Compound & Symmetry & Functional & Remark & Energy relative to the P4/mmm structure [meV/atom] \\
\hline
BaSrCo2O6 & P-6m2 & revTPSS & doubtful: it includes the strain energy of another functional's geometry & -147.8 \\
Au2CoSn & Fm-3m & optB88-vdW & not the ground state; doubtful: it includes the strain energy of another functional's geometry & 31.95 \\
MgY2Ag & Fm-3m & HSE06 & doubtful: it includes the strain energy of another functional's geometry & 47.23 \\
LiBi & R-3m & r2SCAN & doubtful & 36.76 \\